First-principles data

According to r2SCAN, Hg4Mg6S2TeSe7 (Pm) has an energy of mixing from Hg2Mg3SSe4 and Hg2Mg3STe4 in the R3m structure of -15.68 meV/atom.
According to SCAN, Hg2Mg3STe2Se2 (Pm) (remark: doubtful: it includes the strain energy of another functional's geometry) has an energy of mixing from Hg2Mg3SSe4 and Hg2Mg3STe4 in the R3m structure of 10.58 meV/atom.